Simulation summary

2H-CuGaO2 in P63/mmc, (11-20)-plane biaxial strain: +1%, cell clamped out of plane by DFT-LDA → energy relative to the unstrained cell 3.276 meV/atom, mean in-plane stress, positive in tension 5.011 GPa
Hf2S3O in P21, -0.8% biaxial strain in the (100) plane by PET-MAD-S 1.6 (machine-learned potential) → energy relative to the unstrained cell 1.136 meV/atom, mean in-plane stress, positive in tension -1.230 GPa
rutile MgF2 in P42/mnm, (001)-plane biaxial strain: +1.6%, cell clamped out of plane by CHGNet 0.3.0 (machine-learned potential) → energy relative to the unstrained cell 3.009 meV/atom, mean in-plane stress, positive in tension 2.574 GPa
ordered Si0.5Ge0.25Sn0.25 in P-4m2, (001) biaxial strain, ε = +2% by GGA-PBEsol → energy relative to the unstrained cell 6.707 meV/atom, mean in-plane stress, positive in tension 2.197 GPa
In3GaO6 in R3, +1.12% shear strain between [0001] and [11-20] by PBE+D3(BJ) → energy relative to the unstrained cell 0.291 meV/atom, shear stress 0.673 GPa
α-Si3N4 in P31c, +2% biaxial strain in the (0001) plane, other dimensions held by GGA-PBE → energy relative to the unstrained cell 13.60 meV/atom, mean in-plane stress, positive in tension 10.07 GPa
InGa2As3 in P3m1, (10-10) biaxial strain, ε = +1.6% by r2SCAN meta-GGA → energy relative to the unstrained cell 5.241 meV/atom, mean in-plane stress, positive in tension 2.055 GPa
PbCd2S3 in Cc, -1.2% strain applied along the [010] axis by SevenNet-l3i5 (machine-learned potential) → energy relative to the unstrained cell 0.151 meV/atom, uniaxial stress, positive in tension -0.132 GPa